DFT results

Q: What does DD-r2SCAN give for the Hᵢ-Nb_Hf associate in m-hafnium(IV) oxide (N↑ − N↓ equivalent to 1 μB at q = -1 and 2 μB at q = -2, higher-lying local minimum at q = -1) (remark: the pair isn't bound at some charges; such barriers missed their lab check, and real ones can be far lower)?
A: The height of the crossing point above the initial-state minimum in the configuration coordinate diagram, electron capture at q = -1 is 0.06 eV and the activation barrier for capture of an electron at charge -1, Marcus model is 0.06 eV.

Task: estimate the HISS result for the V_O-F_O associate in alpha-quartz silicon(IV) oxide [P3₂21] (N↑ − N↓ equivalent to 1 μB at q = 0 and 0 μB at q = -1, higher-lying local minimum at q = 0) (remark: it has rearranged away from the named sites; one vibration describes it poorly; such barriers missed their lab check, and real ones can be far lower).
Answer: height of the crossing point above the initial-state minimum in the configuration coordinate diagram, electron capture at q = 0 0.03 eV, activation barrier for capture of an electron at charge 0, Marcus model 0.05 eV and nonradiative hole capture barrier in the Marcus approximation, charge state -1 before capture 0.31 eV

Task: estimate the DD-r2SCAN result for Mo_Al in α-aluminum(III) oxide [R-3c] (M_tot = 3 μ_B at q = 0, M_tot = 2 μ_B at q = -1) (remark: the carrier changes its orbital on the way; from an extrapolated curve; such barriers missed their lab check, and real ones can be far lower).
Answer: height of the crossing point above the initial-state minimum in the configuration coordinate diagram, electron capture at q = 0 0.27 eV

Task: estimate the HSE06 result for Tc_Ti in rutile (titanium(IV) oxide) (M_tot = 3 μ_B at q = -2, M_tot = 4 μ_B at q = -3) (remark: the carrier moves to other atoms on the way, and a lower barrier may exist; depends on the cell's size; such barriers missed their lab check, and real ones can be far lower).
Answer: height of the crossing point above the initial-state minimum in the configuration coordinate diagram, electron capture at q = -2 0.02 eV

Task: estimate the DD-r2SCAN result for Ca_In in bixbyite diindium trioxide (In site in a shell of 6 O, mean radius 2.18 Å, charge states +1 and 0 with net moments of 2 μB and 1 μB respectively) (remark: the same atoms are lower as another defect; from an extrapolated curve; such barriers missed their lab check, and real ones can be far lower).
Answer: height of the crossing point above the initial-state minimum in the configuration coordinate diagram, electron capture at q = +1 0.28 eV and activation barrier for capture of an electron at charge +1, Marcus model 0.49 eV

Task: estimate the HSE06 result for C_O in ordered Hf₀.₅Zr₀.₅O₂ [Pc] (on the O sublattice with 2 Hf and 2 Zr neighbours, average bond length 2.19 Å, total magnetization 1 μB for q = +3 and 0 μB for q = +2) (remark: it has rearranged away from the named sites; such barriers missed their lab check, and real ones can be far lower).
Answer: height of the crossing point above the initial-state minimum in the configuration coordinate diagram, electron capture at q = +3 0.75 eV and activation barrier for capture of an electron at charge +3, Marcus model 0.52 eV

Task: estimate the r²SCAN result for Cu_Si in zinc-blende carborundum (M_tot = 2 μ_B at q = -1, M_tot = 1 μ_B at q = -2) (remark: the spin is unsure; such barriers missed their lab check, and real ones can be far lower).
Answer: height of the crossing point above the initial-state minimum in the configuration coordinate diagram, electron capture at q = -1 0.04 eV, activation barrier for capture of an electron at charge -1, Marcus model 0.04 eV and nonradiative hole capture barrier in the Marcus approximation, charge state -2 before capture 2.18 eV

Task: estimate the r²SCAN result for Ir_Al in 2H-aluminium nitride (M_tot = 0 μ_B at q = +2, M_tot = 1 μ_B at q = +1) (remark: such barriers missed their lab check, and real ones can be far lower).
Answer: ΔE_b for hole capture, q = +1 (classical, from potential energy curves along the configuration coordinate) 0.08 eV and nonradiative hole capture barrier in the Marcus approximation, charge state +1 before capture 0.07 eV